Simulation summary

r2SCAN run on Mn2Fe3Ga3 (space group #47) finished: ħω_p (intraband, unscreened) = 4.66 eV, smallest principal value of unscreened ħω_p = 4.00 eV, lowest plasmon energy = 17.37 eV, plasmonic quality factor −ε_1/ε_2 at 633 nm = 0.03, fraction of incident sunlight absorbed by an opaque specimen = 40 %, T_lum (film thickness 10 nm) = 24 %
r2SCAN run on MnAu4Bi (space group #123) finished: ħω_p (intraband, unscreened) = 6.16 eV, smallest principal value of unscreened ħω_p = 5.39 eV, lowest plasmon energy = 10.31 eV, plasmonic quality factor −ε_1/ε_2 at 633 nm = 0.64, fraction of incident sunlight absorbed by an opaque specimen = 30 %, T_lum (film thickness 10 nm) = 24 %
r2SCAN run on TiNi6Ga (space group #123) finished: ħω_p (intraband, unscreened) = 3.11 eV, smallest principal value of unscreened ħω_p = 3.01 eV, lowest plasmon energy = 13.43 eV, plasmonic quality factor −ε_1/ε_2 at 633 nm = 0.44, fraction of incident sunlight absorbed by an opaque specimen = 35 %, T_lum (film thickness 10 nm) = 15 %
r2SCAN run on RbNaHg4 (space group #191) finished: ħω_p (intraband, unscreened) = 4.42 eV, smallest principal value of unscreened ħω_p = 3.81 eV, lowest plasmon energy = 1.16 eV, width of the transparency window above the plasmon = 0.09 eV, fraction of incident sunlight absorbed by an opaque specimen = 49 %, T_lum (film thickness 10 nm) = 39 %
r²SCAN+rVV10 run on Ti3IrSe8 (space group #166) finished: ħω_p (intraband, unscreened) = 2.72 eV, smallest principal value of unscreened ħω_p = 0.22 eV, lowest plasmon energy = 20.16 eV, fraction of incident sunlight absorbed by an opaque specimen = 62 %, T_lum (film thickness 10 nm) = 48 %, width of the energy range where the principal components of Re ε differ in sign = 0.27 eV
r²SCAN+rVV10 run on Ba6Bi3O2 (space group #139) finished: ħω_p (intraband, unscreened) = 1.61 eV, smallest principal value of unscreened ħω_p = 0.27 eV, lowest plasmon energy = 1.01 eV, width of the transparency window above the plasmon = 0.83 eV, fraction of incident sunlight absorbed by an opaque specimen = 74 %, T_lum (film thickness 10 nm) = 63 %
r2SCAN run on YCu4Ag (space group F-43m) finished: ħω_p (intraband, unscreened) = 3.74 eV, lowest plasmon energy = 10.03 eV, plasmonic quality factor −ε_1/ε_2 at 633 nm = 0.16, fraction of incident sunlight absorbed by an opaque specimen = 37 %, T_lum (film thickness 10 nm) = 25 %, average interband contribution to Im(ε) in the 800–2500 nm range = 34
r2SCAN run on RuPt4 (space group #166) finished: ħω_p (intraband, unscreened) = 7.05 eV, smallest principal value of unscreened ħω_p = 5.58 eV, plasmonic quality factor −ε_1/ε_2 at 633 nm = 1.1, fraction of incident sunlight absorbed by an opaque specimen = 18 %, T_lum (film thickness 10 nm) = 14 %, width of the energy range where the principal components of Re ε differ in sign = 0.00 eV
r2SCAN run on MgFeRuP2 (space group #119) finished: ħω_p (intraband, unscreened) = 2.57 eV, lowest plasmon energy = 21.92 eV, fraction of incident sunlight absorbed by an opaque specimen = 51 %, T_lum (film thickness 10 nm) = 33 %, average interband contribution to Im(ε) in the 800–2500 nm range = 28
r2SCAN run on La4Ag2N (space group #139) finished: ħω_p (intraband, unscreened) = 2.97 eV, smallest principal value of unscreened ħω_p = 1.98 eV, lowest plasmon energy = 10.69 eV, plasmonic quality factor −ε_1/ε_2 at 633 nm = 0.29, fraction of incident sunlight absorbed by an opaque specimen = 46 %, T_lum (film thickness 10 nm) = 36 %
r²SCAN+rVV10 run on InGa2Te4 (space group #121) finished: ħω_p (intraband, unscreened) = 3.01 eV, smallest principal value of unscreened ħω_p = 1.69 eV, lowest plasmon energy = 14.84 eV, fraction of incident sunlight absorbed by an opaque specimen = 68 %, T_lum (film thickness 10 nm) = 53 %, width of the energy range where the principal components of Re ε differ in sign = 0.03 eV
r2SCAN run on Y2ScPdO (space group #123) finished: ħω_p (intraband, unscreened) = 3.65 eV, smallest principal value of unscreened ħω_p = 3.00 eV, lowest plasmon energy = 9.53 eV, fraction of incident sunlight absorbed by an opaque specimen = 50 %, T_lum (film thickness 10 nm) = 30 %, width of the energy range where the principal components of Re ε differ in sign = 0.00 eV